Relaxed structures from a DFT study of Si at the Σ27 (115)[1-10] symmetric tilt grain boundary in fcc Cu

They can include metastable forms and reference structures, such as a clean host or a free molecule. Learned potentials proposed many of the starting structures, and made any amorphous part.

A periodic cell (215 Cu and 1 Si atoms), relaxed in r2SCAN with the first 30 atoms held:
216
Lattice="7.5851 0 0 0 13.1378 0 0 0 24.9664" pbc="T T T"
Cu 0 7.559 0.283
Cu 2.528 7.559 0.283
Cu 5.057 7.559 0.283
Cu 1.264 2.945 0.716
Cu 3.793 2.945 0.716
Cu 6.321 2.945 0.716
Cu 1.264 5.498 1.005
Cu 3.793 5.498 1.005
Cu 6.321 5.498 1.005
Cu 0 10.713 0.956
Cu 2.528 10.713 0.956
Cu 5.057 10.713 0.956
Cu 1.264 12.79 1.396
Cu 3.793 12.79 1.396
Cu 6.321 12.79 1.396
Cu 1.264 6.221 23.57
Cu 3.793 6.221 23.57
Cu 6.321 6.221 23.57
Cu 0 4.144 24.01
Cu 2.528 4.144 24.01
Cu 5.057 4.144 24.01
Cu 1.264 12.067 23.961
Cu 3.793 12.067 23.961
Cu 6.321 12.067 23.961
Cu 1.264 9.514 24.25
Cu 3.793 9.514 24.25
Cu 6.321 9.514 24.25
Cu 0 0.99 24.683
Cu 2.528 0.99 24.683
Cu 5.057 0.99 24.683
Cu 1.262 8.719 2.031
Cu 3.791 8.719 2.03
Cu 6.318 8.719 2.031
Cu 0.002 1.591 2.288
Cu 2.53 1.592 2.288
Cu 5.059 1.592 2.289
Cu 2.526 4.09 2.634
Cu 5.055 4.09 2.634
Cu 7.583 4.09 2.634
Cu 2.524 6.679 3.006
Cu 5.051 6.68 3.007
Cu 7.58 6.68 3.006
Cu 1.262 10.973 3.093
Cu 3.79 10.973 3.091
Cu 6.319 10.973 3.091
Cu 1.264 0.133 3.819
Cu 3.792 0.133 3.818
Cu 6.321 0.133 3.818
Cu 1.26 2.545 4.236
Cu 3.788 2.544 4.238
Cu 6.317 2.544 4.238
Cu 2.524 9.134 4.164
Cu 5.051 9.136 4.167
Cu 7.577 9.134 4.163
Cu 1.258 4.981 4.604
Cu 3.784 4.98 4.602
Cu 6.316 4.979 4.603
Cu 1.252 7.34 5.245
Cu 3.778 7.339 5.247
Cu 6.312 7.339 5.245
Cu 2.526 11.636 5.168
Cu 5.052 11.63 5.164
Cu 7.578 11.636 5.167
Cu 2.521 0.908 5.818
Cu 5.05 0.901 5.819
Cu 7.578 0.909 5.818
Cu 2.516 3.295 6.243
Cu 5.046 3.287 6.244
Cu 7.575 3.294 6.243
Cu 1.252 9.862 6.206
Cu 3.781 9.857 6.231
Cu 6.311 9.858 6.23
Cu 2.511 5.681 6.673
Cu 5.041 5.672 6.663
Cu 7.571 5.679 6.674
Cu 2.509 8.103 7.333
Cu 5.04 8.092 7.32
Cu 7.57 8.103 7.333
Cu 1.255 12.385 7.253
Cu 3.779 12.373 7.251
Cu 6.317 12.374 7.251
Cu 1.25 1.616 7.879
Cu 3.777 1.598 7.883
Cu 6.308 1.598 7.883
Cu 3.772 4.032 8.249
Cu 6.304 4.031 8.249
Cu 1.245 4.058 8.251
Cu 2.51 10.557 8.314
Cu 5.043 10.569 8.304
Cu 7.577 10.557 8.315
Cu 3.784 6.436 8.666
Cu 6.286 6.435 8.666
Cu 1.242 6.486 8.681
Cu 3.776 8.737 9.402
Cu 6.3 8.736 9.401
Si 1.248 8.764 9.404
Cu 2.514 13.035 9.478
Cu 5.044 13.037 9.474
Cu 7.573 13.036 9.478
Cu 2.51 2.487 9.85
Cu 5.039 2.484 9.85
Cu 7.569 2.488 9.851
Cu 2.502 4.987 10.199
Cu 5.032 4.974 10.2
Cu 7.563 4.987 10.199
Cu 1.249 10.991 10.444
Cu 3.788 11.007 10.451
Cu 6.292 11.005 10.452
Cu 1.242 6.947 11.083
Cu 3.784 6.912 11.099
Cu 6.285 6.911 11.098
Cu 1.25 1.076 11.477
Cu 3.778 1.074 11.477
Cu 6.306 1.075 11.478
Cu 2.508 9.004 11.516
Cu 5.036 8.998 11.534
Cu 7.562 9.007 11.515
Cu 1.239 3.629 11.769
Cu 3.766 3.627 11.769
Cu 6.297 3.628 11.77
Cu 2.509 12.153 12.199
Cu 5.04 12.158 12.211
Cu 7.572 12.152 12.2
Cu 2.505 5.588 12.765
Cu 5.037 5.577 12.782
Cu 7.568 5.588 12.764
Cu 1.241 10.195 13.205
Cu 3.765 10.198 13.198
Cu 6.301 10.199 13.197
Cu 2.503 2.442 13.447
Cu 5.032 2.44 13.447
Cu 7.561 2.441 13.446
Cu 1.249 7.644 13.499
Cu 3.774 7.648 13.49
Cu 6.309 7.65 13.487
Cu 1.245 0.361 13.878
Cu 3.769 0.362 13.878
Cu 6.305 0.361 13.879
Cu 1.245 4.436 14.527
Cu 3.768 4.432 14.529
Cu 6.307 4.433 14.53
Cu 2.503 11.558 14.771
Cu 5.031 11.558 14.767
Cu 7.559 11.558 14.771
Cu 2.514 9.062 15.12
Cu 5.041 9.062 15.116
Cu 7.568 9.062 15.12
Cu 2.515 6.474 15.494
Cu 5.044 6.476 15.484
Cu 7.571 6.474 15.495
Cu 1.242 2.174 15.576
Cu 3.77 2.173 15.577
Cu 6.298 2.173 15.576
Cu 1.236 13.017 16.301
Cu 3.766 13.017 16.301
Cu 6.291 13.017 16.301
Cu 2.512 4.003 16.664
Cu 5.041 4.004 16.662
Cu 7.57 4.003 16.665
Cu 1.247 10.609 16.72
Cu 3.776 10.609 16.72
Cu 6.302 10.61 16.72
Cu 1.255 8.173 17.087
Cu 3.784 8.175 17.087
Cu 6.31 8.175 17.087
Cu 2.508 1.517 17.652
Cu 5.036 1.518 17.653
Cu 7.564 1.517 17.652
Cu 1.256 5.812 17.721
Cu 3.785 5.814 17.718
Cu 6.312 5.814 17.718
Cu 2.51 12.243 18.299
Cu 5.038 12.244 18.301
Cu 7.566 12.243 18.299
Cu 1.253 3.285 18.73
Cu 3.781 3.286 18.728
Cu 6.309 3.287 18.727
Cu 2.519 9.858 18.724
Cu 5.047 9.859 18.726
Cu 7.575 9.858 18.724
Cu 2.526 7.473 19.15
Cu 5.054 7.474 19.151
Cu 7.582 7.473 19.15
Cu 1.249 0.765 19.733
Cu 3.777 0.765 19.734
Cu 6.306 0.765 19.733
Cu 2.526 5.057 19.799
Cu 5.054 5.058 19.799
Cu 7.582 5.057 19.799
Cu 1.255 11.543 20.363
Cu 3.782 11.544 20.364
Cu 6.312 11.544 20.364
Cu 1.262 9.109 20.728
Cu 3.79 9.109 20.729
Cu 6.318 9.109 20.729
Cu 2.521 2.572 20.795
Cu 5.049 2.573 20.794
Cu 7.577 2.572 20.794
Cu 1.27 6.698 21.147
Cu 3.798 6.698 21.148
Cu 6.326 6.698 21.148
Cu 1.263 4.404 21.877
Cu 3.791 4.404 21.878
Cu 6.319 4.404 21.878
Cu 2.521 0.106 21.964
Cu 5.05 0.106 21.963
Cu 7.578 0.106 21.964
Cu 2.525 10.655 22.332
Cu 5.053 10.655 22.331
Cu 7.582 10.655 22.331
Cu 0.004 8.159 22.677
Cu 2.533 8.159 22.677
Cu 5.061 8.159 22.677
Cu 1.261 2.147 22.93
Cu 3.79 2.147 22.931
Cu 6.317 2.147 22.931

A periodic cell (215 Cu and 1 Si atoms), relaxed in r2SCAN with the first 30 atoms held:
216
Lattice="7.5851 0 0 0 13.1378 0 0 0 24.9664" pbc="T T T"
Cu 0 7.559 0.283
Cu 2.528 7.559 0.283
Cu 5.057 7.559 0.283
Cu 1.264 2.945 0.716
Cu 3.793 2.945 0.716
Cu 6.321 2.945 0.716
Cu 1.264 5.498 1.005
Cu 3.793 5.498 1.005
Cu 6.321 5.498 1.005
Cu 0 10.713 0.956
Cu 2.528 10.713 0.956
Cu 5.057 10.713 0.956
Cu 1.264 12.79 1.396
Cu 3.793 12.79 1.396
Cu 6.321 12.79 1.396
Cu 1.264 6.221 23.57
Cu 3.793 6.221 23.57
Cu 6.321 6.221 23.57
Cu 0 4.144 24.01
Cu 2.528 4.144 24.01
Cu 5.057 4.144 24.01
Cu 1.264 12.067 23.961
Cu 3.793 12.067 23.961
Cu 6.321 12.067 23.961
Cu 1.264 9.514 24.25
Cu 3.793 9.514 24.25
Cu 6.321 9.514 24.25
Cu 0 0.99 24.683
Cu 2.528 0.99 24.683
Cu 5.057 0.99 24.683
Cu 1.262 8.718 2.036
Cu 3.791 8.717 2.038
Cu 6.319 8.717 2.039
Cu 0.002 1.591 2.289
Cu 2.53 1.591 2.288
Cu 5.059 1.591 2.289
Cu 2.526 4.089 2.634
Cu 5.055 4.09 2.633
Cu 7.582 4.089 2.634
Cu 2.523 6.679 3.005
Cu 5.051 6.678 3.009
Cu 7.58 6.68 3.005
Cu 1.262 10.971 3.089
Cu 3.791 10.971 3.088
Cu 6.319 10.971 3.088
Cu 1.264 0.13 3.819
Cu 3.792 0.13 3.818
Cu 6.321 0.13 3.818
Cu 1.26 2.542 4.236
Cu 3.789 2.543 4.236
Cu 6.316 2.543 4.236
Cu 2.523 9.142 4.178
Cu 5.051 9.144 4.182
Cu 7.58 9.142 4.177
Cu 1.256 4.978 4.603
Cu 3.785 4.975 4.604
Cu 6.314 4.975 4.604
Cu 1.252 7.337 5.238
Cu 3.779 7.334 5.237
Cu 6.311 7.335 5.237
Cu 2.525 11.626 5.163
Cu 5.052 11.623 5.162
Cu 7.579 11.626 5.162
Cu 2.523 0.909 5.814
Cu 5.049 0.902 5.816
Cu 7.575 0.91 5.813
Cu 2.515 3.289 6.246
Cu 5.045 3.283 6.247
Cu 7.574 3.29 6.246
Cu 1.253 9.863 6.249
Cu 3.778 9.863 6.255
Cu 6.314 9.862 6.253
Cu 2.512 5.675 6.669
Cu 5.042 5.669 6.668
Cu 7.571 5.675 6.67
Cu 1.252 12.389 7.225
Cu 3.781 12.379 7.242
Cu 6.309 12.379 7.242
Cu 2.509 8.091 7.322
Cu 5.039 8.084 7.309
Cu 7.57 8.091 7.323
Cu 1.251 1.597 7.889
Cu 3.777 1.592 7.89
Cu 6.309 1.594 7.889
Cu 1.245 4.04 8.249
Cu 6.303 4.034 8.25
Cu 3.772 4.032 8.251
Cu 2.507 10.588 8.327
Cu 5.042 10.577 8.313
Cu 7.575 10.59 8.328
Cu 3.771 6.443 8.664
Cu 6.3 6.444 8.665
Cu 1.242 6.456 8.673
Cu 3.785 8.731 9.388
Cu 6.288 8.73 9.389
Cu 1.243 8.756 9.407
Cu 2.508 13.026 9.497
Cu 5.042 13.031 9.487
Cu 7.574 13.024 9.498
Cu 2.51 2.486 9.853
Cu 5.039 2.492 9.852
Cu 7.569 2.488 9.852
Cu 2.504 4.985 10.197
Cu 5.034 4.99 10.198
Cu 7.561 4.987 10.197
Si 1.247 10.97 10.449
Cu 3.775 10.981 10.45
Cu 6.305 10.981 10.449
Cu 1.244 6.924 11.096
Cu 3.768 6.925 11.089
Cu 6.302 6.927 11.089
Cu 1.249 1.12 11.502
Cu 3.779 1.086 11.482
Cu 6.303 1.085 11.483
Cu 2.509 9.008 11.532
Cu 5.035 8.998 11.535
Cu 7.562 9.005 11.533
Cu 1.24 3.649 11.776
Cu 3.771 3.635 11.77
Cu 6.296 3.636 11.771
Cu 2.497 12.145 12.165
Cu 7.583 12.143 12.167
Cu 5.041 12.155 12.195
Cu 2.512 5.59 12.772
Cu 5.038 5.593 12.77
Cu 7.564 5.592 12.772
Cu 1.243 10.188 13.223
Cu 3.776 10.201 13.212
Cu 6.293 10.2 13.213
Cu 2.505 2.443 13.446
Cu 5.033 2.439 13.446
Cu 7.562 2.443 13.446
Cu 1.249 7.643 13.497
Cu 3.776 7.654 13.49
Cu 6.307 7.654 13.489
Cu 1.247 0.357 13.872
Cu 3.768 0.353 13.863
Cu 6.311 0.354 13.864
Cu 1.246 4.437 14.525
Cu 3.774 4.433 14.525
Cu 6.302 4.433 14.525
Cu 2.506 11.562 14.769
Cu 5.034 11.565 14.774
Cu 7.563 11.562 14.768
Cu 2.514 9.061 15.123
Cu 5.041 9.061 15.127
Cu 7.568 9.061 15.123
Cu 2.515 6.473 15.493
Cu 5.043 6.476 15.487
Cu 7.57 6.473 15.493
Cu 1.242 2.175 15.573
Cu 3.771 2.171 15.57
Cu 6.299 2.171 15.57
Cu 1.239 13.02 16.301
Cu 3.766 13.02 16.299
Cu 6.296 13.02 16.298
Cu 2.514 4.003 16.661
Cu 5.042 4.002 16.659
Cu 7.57 4.003 16.661
Cu 1.248 10.611 16.719
Cu 3.776 10.611 16.721
Cu 6.305 10.611 16.72
Cu 1.254 8.173 17.088
Cu 3.781 8.174 17.091
Cu 6.312 8.173 17.09
Cu 5.038 1.52 17.65
Cu 2.51 1.52 17.651
Cu 7.566 1.521 17.651
Cu 1.257 5.811 17.719
Cu 3.786 5.812 17.719
Cu 6.313 5.812 17.718
Cu 2.512 12.244 18.299
Cu 5.04 12.246 18.298
Cu 7.568 12.245 18.299
Cu 1.254 3.288 18.728
Cu 3.783 3.288 18.728
Cu 6.311 3.288 18.727
Cu 2.519 9.859 18.725
Cu 5.048 9.861 18.725
Cu 7.576 9.859 18.724
Cu 2.525 7.472 19.151
Cu 5.055 7.474 19.151
Cu 7.583 7.472 19.151
Cu 1.251 0.766 19.731
Cu 3.779 0.767 19.731
Cu 6.308 0.766 19.732
Cu 2.526 5.058 19.799
Cu 5.055 5.059 19.799
Cu 7.583 5.058 19.8
Cu 1.256 11.544 20.363
Cu 3.784 11.545 20.363
Cu 6.312 11.545 20.363
Cu 1.263 9.108 20.73
Cu 3.791 9.109 20.729
Cu 6.319 9.109 20.729
Cu 2.522 2.572 20.794
Cu 5.051 2.572 20.793
Cu 7.579 2.572 20.794
Cu 1.27 6.698 21.148
Cu 3.799 6.699 21.147
Cu 6.327 6.698 21.148
Cu 1.264 4.404 21.878
Cu 3.792 4.404 21.877
Cu 6.32 4.404 21.877
Cu 2.522 0.106 21.963
Cu 5.05 0.107 21.962
Cu 7.578 0.107 21.962
Cu 2.526 10.656 22.331
Cu 5.054 10.655 22.331
Cu 7.582 10.656 22.331
Cu 0.004 8.159 22.677
Cu 2.533 8.159 22.678
Cu 5.061 8.159 22.678
Cu 1.262 2.147 22.93
Cu 3.791 2.148 22.93
Cu 6.319 2.147 22.93

A periodic cell (215 Cu and 1 Si atoms), relaxed in r2SCAN with the first 30 atoms held:
216
Lattice="7.5851 0 0 0 13.1378 0 0 0 24.9664" pbc="T T T"
Cu 0 7.559 0.283
Cu 2.528 7.559 0.283
Cu 5.057 7.559 0.283
Cu 1.264 2.945 0.716
Cu 3.793 2.945 0.716
Cu 6.321 2.945 0.716
Cu 1.264 5.498 1.005
Cu 3.793 5.498 1.005
Cu 6.321 5.498 1.005
Cu 0 10.713 0.956
Cu 2.528 10.713 0.956
Cu 5.057 10.713 0.956
Cu 1.264 12.79 1.396
Cu 3.793 12.79 1.396
Cu 6.321 12.79 1.396
Cu 1.264 6.221 23.57
Cu 3.793 6.221 23.57
Cu 6.321 6.221 23.57
Cu 0 4.144 24.01
Cu 2.528 4.144 24.01
Cu 5.057 4.144 24.01
Cu 1.264 12.067 23.961
Cu 3.793 12.067 23.961
Cu 6.321 12.067 23.961
Cu 1.264 9.514 24.25
Cu 3.793 9.514 24.25
Cu 6.321 9.514 24.25
Cu 0 0.99 24.683
Cu 2.528 0.99 24.683
Cu 5.057 0.99 24.683
Cu 1.262 8.724 2.023
Cu 3.79 8.723 2.025
Cu 6.319 8.724 2.023
Cu 0.003 1.593 2.29
Cu 2.531 1.594 2.29
Cu 5.06 1.594 2.291
Cu 2.526 4.093 2.635
Cu 5.054 4.093 2.636
Cu 7.582 4.092 2.636
Cu 2.521 6.682 3.001
Cu 5.051 6.682 3.001
Cu 7.578 6.682 3.001
Cu 1.263 10.976 3.093
Cu 3.791 10.977 3.094
Cu 6.319 10.976 3.093
Cu 1.267 0.134 3.816
Cu 3.794 0.136 3.819
Cu 6.321 0.135 3.816
Cu 3.789 2.549 4.24
Cu 1.262 2.551 4.238
Cu 6.317 2.552 4.238
Cu 2.521 9.134 4.151
Cu 5.052 9.135 4.152
Cu 7.579 9.134 4.151
Cu 1.255 4.983 4.608
Cu 3.784 4.982 4.607
Cu 6.313 4.984 4.608
Cu 1.251 7.341 5.235
Cu 3.78 7.338 5.234
Cu 6.308 7.341 5.235
Cu 2.524 11.638 5.173
Cu 5.054 11.638 5.172
Cu 7.581 11.638 5.171
Cu 2.52 0.917 5.814
Cu 5.051 0.919 5.813
Cu 7.578 0.922 5.8
Cu 3.782 9.846 6.202
Cu 6.311 9.85 6.21
Cu 1.253 9.85 6.209
Cu 2.516 3.301 6.251
Cu 5.048 3.303 6.25
Cu 7.575 3.303 6.253
Cu 2.51 5.684 6.678
Cu 5.042 5.686 6.677
Cu 7.569 5.688 6.676
Cu 1.252 12.399 7.25
Cu 3.783 12.403 7.245
Cu 6.313 12.399 7.25
Cu 2.511 8.094 7.315
Cu 5.039 8.094 7.315
Cu 7.567 8.096 7.317
Cu 1.251 1.626 7.879
Cu 3.779 1.631 7.877
Cu 6.307 1.626 7.879
Cu 1.245 4.053 8.267
Cu 3.775 4.063 8.26
Cu 6.305 4.055 8.264
Cu 2.522 10.566 8.259
Cu 5.033 10.564 8.26
Cu 7.57 10.559 8.258
Cu 1.241 6.464 8.68
Cu 3.771 6.467 8.68
Cu 6.3 6.465 8.679
Cu 1.246 8.768 9.387
Cu 3.773 8.764 9.389
Cu 6.299 8.769 9.388
Cu 2.502 13.078 9.448
Cu 5.057 13.076 9.447
Si 7.569 13.075 9.45
Cu 2.522 2.519 9.865
Cu 5.027 2.516 9.865
Cu 7.567 2.488 9.864
Cu 2.506 5.015 10.219
Cu 5.033 5.015 10.219
Cu 7.561 5.005 10.217
Cu 3.775 11.047 10.39
Cu 1.241 11.073 10.377
Cu 6.31 11.069 10.379
Cu 1.242 6.972 11.098
Cu 3.772 6.976 11.099
Cu 6.302 6.973 11.096
Cu 1.248 1.031 11.457
Cu 3.777 1.048 11.472
Cu 6.306 1.03 11.458
Cu 2.503 9.076 11.503
Cu 5.038 9.077 11.504
Cu 7.564 9.08 11.501
Cu 1.24 3.627 11.773
Cu 3.769 3.635 11.783
Cu 6.296 3.627 11.774
Cu 2.516 12.102 12.214
Cu 5.031 12.101 12.215
Cu 7.567 12.093 12.23
Cu 2.508 5.6 12.761
Cu 5.039 5.601 12.76
Cu 7.566 5.597 12.757
Cu 1.242 10.17 13.243
Cu 3.769 10.167 13.243
Cu 6.297 10.171 13.242
Cu 2.503 2.402 13.423
Cu 5.034 2.402 13.424
Cu 7.561 2.396 13.417
Cu 1.247 7.646 13.498
Cu 3.777 7.647 13.499
Cu 6.306 7.648 13.495
Cu 1.245 0.33 13.871
Cu 3.772 0.333 13.876
Cu 6.3 0.33 13.871
Cu 1.245 4.41 14.494
Cu 3.775 4.409 14.495
Cu 6.304 4.409 14.495
Cu 2.507 11.543 14.791
Cu 5.032 11.543 14.791
Cu 7.562 11.544 14.792
Cu 2.511 9.039 15.145
Cu 5.042 9.039 15.144
Cu 7.569 9.04 15.144
Cu 2.515 6.449 15.487
Cu 5.044 6.449 15.487
Cu 7.572 6.45 15.489
Cu 1.241 2.161 15.558
Cu 3.77 2.161 15.56
Cu 6.299 2.161 15.558
Cu 1.242 13.011 16.305
Cu 3.769 13.01 16.307
Cu 6.297 13.011 16.305
Cu 2.514 3.997 16.64
Cu 5.043 3.997 16.64
Cu 7.571 3.997 16.641
Cu 1.248 10.597 16.734
Cu 3.776 10.596 16.736
Cu 6.304 10.597 16.733
Cu 1.253 8.155 17.1
Cu 3.782 8.155 17.099
Cu 6.31 8.156 17.1
Cu 2.51 1.519 17.644
Cu 5.039 1.519 17.644
Cu 7.568 1.518 17.643
Cu 1.258 5.796 17.722
Cu 3.786 5.796 17.722
Cu 6.314 5.796 17.722
Cu 2.512 12.239 18.304
Cu 5.041 12.239 18.303
Cu 7.57 12.238 18.303
Cu 1.255 3.288 18.716
Cu 3.784 3.289 18.716
Cu 6.312 3.288 18.716
Cu 7.576 9.85 18.733
Cu 2.519 9.851 18.734
Cu 5.047 9.851 18.734
Cu 2.526 7.463 19.156
Cu 5.054 7.463 19.156
Cu 7.583 7.461 19.156
Cu 1.251 0.765 19.727
Cu 3.78 0.765 19.727
Cu 6.308 0.765 19.727
Cu 7.584 5.05 19.805
Cu 2.527 5.051 19.804
Cu 5.056 5.05 19.804
Cu 1.256 11.542 20.367
Cu 3.784 11.542 20.366
Cu 6.313 11.542 20.366
Cu 1.262 9.104 20.734
Cu 3.791 9.104 20.734
Cu 6.319 9.104 20.734
Cu 2.523 2.573 20.787
Cu 5.052 2.572 20.787
Cu 7.58 2.572 20.787
Cu 1.271 6.694 21.151
Cu 3.799 6.694 21.151
Cu 6.327 6.694 21.151
Cu 1.265 4.4 21.88
Cu 3.793 4.4 21.88
Cu 6.321 4.4 21.88
Cu 2.522 0.105 21.96
Cu 5.05 0.105 21.959
Cu 7.579 0.105 21.96
Cu 2.526 10.654 22.333
Cu 5.055 10.653 22.333
Cu 7.583 10.654 22.334
Cu 0.005 8.158 22.68
Cu 2.533 8.157 22.679
Cu 5.061 8.157 22.679
Cu 1.262 2.145 22.927
Cu 3.791 2.145 22.928
Cu 6.319 2.144 22.927

A periodic cell (216 Cu and 1 Si atoms), relaxed in r2SCAN with the first 30 atoms held:
217
Lattice="7.5851 0 0 0 13.1378 0 0 0 24.9664" pbc="T T T"
Cu 0 7.559 0.283
Cu 2.528 7.559 0.283
Cu 5.057 7.559 0.283
Cu 1.264 2.945 0.716
Cu 3.793 2.945 0.716
Cu 6.321 2.945 0.716
Cu 1.264 5.498 1.005
Cu 3.793 5.498 1.005
Cu 6.321 5.498 1.005
Cu 0 10.713 0.956
Cu 2.528 10.713 0.956
Cu 5.057 10.713 0.956
Cu 1.264 12.79 1.396
Cu 3.793 12.79 1.396
Cu 6.321 12.79 1.396
Cu 1.264 6.221 23.57
Cu 3.793 6.221 23.57
Cu 6.321 6.221 23.57
Cu 0 4.144 24.01
Cu 2.528 4.144 24.01
Cu 5.057 4.144 24.01
Cu 1.264 12.067 23.961
Cu 3.793 12.067 23.961
Cu 6.321 12.067 23.961
Cu 1.264 9.514 24.25
Cu 3.793 9.514 24.25
Cu 6.321 9.514 24.25
Cu 0 0.99 24.683
Cu 2.528 0.99 24.683
Cu 5.057 0.99 24.683
Cu 1.262 8.688 2.018
Cu 3.791 8.688 2.016
Cu 6.32 8.689 2.017
Cu 0.003 1.589 2.282
Cu 2.532 1.587 2.283
Cu 5.061 1.587 2.284
Cu 2.527 4.088 2.641
Cu 5.056 4.088 2.642
Cu 7.584 4.088 2.64
Cu 2.524 6.657 3.025
Cu 5.052 6.658 3.025
Cu 7.579 6.659 3.026
Cu 1.263 10.921 3.043
Cu 3.792 10.922 3.043
Cu 6.321 10.923 3.044
Cu 1.265 0.09 3.78
Cu 3.795 0.09 3.784
Cu 6.324 0.09 3.781
Cu 2.525 9.076 4.14
Cu 5.051 9.076 4.14
Cu 7.579 9.079 4.143
Cu 1.262 2.523 4.223
Cu 3.792 2.524 4.224
Cu 6.321 2.524 4.223
Cu 1.257 4.958 4.628
Cu 3.786 4.959 4.629
Cu 6.315 4.958 4.628
Cu 2.522 11.53 5.058
Cu 5.058 11.53 5.057
Cu 7.583 11.533 5.064
Cu 1.253 7.307 5.281
Cu 3.781 7.306 5.286
Cu 6.309 7.307 5.282
Cu 2.519 0.861 5.739
Cu 5.057 0.863 5.739
Cu 7.582 0.86 5.743
Cu 2.515 3.263 6.232
Cu 5.053 3.264 6.232
Cu 7.577 3.258 6.237
Cu 1.257 9.776 6.207
Cu 3.784 9.778 6.205
Cu 6.311 9.777 6.208
Cu 2.511 5.643 6.715
Cu 5.045 5.643 6.717
Cu 7.57 5.64 6.716
Cu 3.786 12.255 7.029
Cu 1.258 12.255 7.054
Cu 6.311 12.256 7.053
Cu 7.569 8.048 7.384
Cu 2.512 8.053 7.383
Cu 5.04 8.054 7.384
Cu 3.78 1.563 7.748
Cu 1.248 1.539 7.781
Cu 6.314 1.542 7.779
Cu 3.775 4.002 8.249
Cu 1.24 3.976 8.272
Cu 6.311 3.977 8.272
Cu 2.516 10.496 8.285
Cu 5.043 10.497 8.286
Cu 7.572 10.483 8.284
Cu 1.245 6.401 8.732
Cu 3.772 6.417 8.737
Cu 6.297 6.403 8.733
Cu 2.565 12.88 9.079
Cu 4.998 12.883 9.082
Cu 7.569 12.854 9.094
Cu 1.247 8.711 9.473
Cu 3.773 8.728 9.477
Cu 6.299 8.714 9.473
Cu 5.029 2.364 9.748
Cu 7.568 2.314 9.812
Cu 2.521 2.367 9.751
Cu 2.514 4.91 10.23
Cu 5.025 4.907 10.233
Cu 7.559 4.921 10.233
Cu 1.25 11.021 10.465
Cu 3.777 11.048 10.454
Cu 6.304 11.023 10.468
Cu 1.379 0.492 10.947
Cu 6.176 0.499 10.96
Cu 3.777 0.745 11.198
Cu 1.251 6.879 11.168
Cu 3.776 6.888 11.168
Cu 6.295 6.881 11.169
Cu 2.507 8.991 11.6
Cu 5.036 8.994 11.6
Cu 7.564 8.984 11.596
Cu 3.767 3.34 11.672
Cu 1.266 3.448 11.693
Cu 6.269 3.425 11.691
Si 0 1.583 12.291
Cu 2.538 12.042 12.358
Cu 5.012 12.043 12.358
Cu 7.569 12.127 12.357
Cu 2.519 5.384 12.742
Cu 5.035 5.38 12.742
Cu 7.566 5.446 12.77
Cu 1.233 10.146 13.299
Cu 3.77 10.106 13.324
Cu 6.308 10.148 13.3
Cu 1.255 7.536 13.602
Cu 3.776 7.507 13.602
Cu 6.298 7.54 13.6
Cu 2.503 2.856 13.686
Cu 5.029 2.86 13.689
Cu 3.781 0.617 13.792
Cu 1.318 0.577 13.902
Cu 6.244 0.587 13.899
Cu 7.556 3.123 13.862
Cu 3.774 4.777 14.781
Cu 1.287 4.866 14.818
Cu 6.262 4.869 14.823
Cu 2.509 11.665 14.779
Cu 5.034 11.669 14.778
Cu 7.562 11.669 14.79
Cu 2.508 9.129 15.197
Cu 5.043 9.133 15.196
Cu 7.568 9.139 15.192
Cu 1.264 2.323 15.725
Cu 3.769 2.322 15.678
Cu 6.273 2.325 15.728
Cu 2.533 6.719 15.744
Cu 5.023 6.724 15.744
Cu 7.571 6.729 15.729
Cu 3.769 0.009 16.264
Cu 1.244 13.129 16.31
Cu 6.294 13.131 16.309
Cu 1.249 10.731 16.748
Cu 3.777 10.74 16.744
Cu 6.303 10.732 16.748
Cu 2.525 4.106 16.84
Cu 5.028 4.106 16.842
Cu 7.57 4.105 16.804
Cu 1.253 8.342 17.221
Cu 6.31 8.343 17.22
Cu 3.781 8.354 17.23
Cu 2.519 1.578 17.724
Cu 5.028 1.578 17.725
Cu 7.567 1.576 17.724
Cu 1.255 5.936 17.812
Cu 3.784 5.944 17.83
Cu 6.313 5.936 17.812
Cu 2.521 12.331 18.312
Cu 5.033 12.331 18.313
Cu 7.569 12.325 18.316
Cu 1.252 3.316 18.828
Cu 3.781 3.312 18.847
Cu 6.312 3.316 18.828
Cu 2.519 9.97 18.782
Cu 5.05 9.97 18.783
Cu 7.577 9.963 18.781
Cu 2.522 7.571 19.232
Cu 5.055 7.57 19.232
Cu 7.581 7.566 19.229
Cu 1.252 0.803 19.782
Cu 3.779 0.804 19.792
Cu 6.306 0.803 19.782
Cu 2.523 5.113 19.83
Cu 5.056 5.113 19.83
Cu 7.582 5.113 19.827
Cu 1.258 11.598 20.392
Cu 3.786 11.598 20.398
Cu 6.313 11.597 20.392
Cu 1.263 9.161 20.772
Cu 3.791 9.161 20.769
Cu 6.32 9.162 20.771
Cu 2.519 2.585 20.862
Cu 5.053 2.586 20.861
Cu 7.579 2.586 20.855
Cu 1.268 6.73 21.174
Cu 3.796 6.73 21.174
Cu 6.326 6.73 21.174
Cu 1.262 4.429 21.885
Cu 3.792 4.428 21.885
Cu 6.321 4.428 21.885
Cu 2.521 0.132 22.004
Cu 5.051 0.132 22.003
Cu 7.578 0.133 21.999
Cu 2.526 10.676 22.35
Cu 5.055 10.676 22.349
Cu 7.583 10.678 22.348
Cu 0.004 8.17 22.693
Cu 2.532 8.17 22.693
Cu 5.06 8.17 22.691
Cu 1.26 2.17 22.966
Cu 3.79 2.171 22.966
Cu 6.319 2.17 22.966
